DFT results

Crystal	Symmetry	Method	ΔH$_{mix}$ relative to Ag$_2$SnS$_2$Se (Cmc21) and Cu$_2$SnS$_2$Se (Cmc21) [meV/atom]
monoclinic SnAgCuS$_2$Se	No. 4	DFT-r2SCAN	-1.212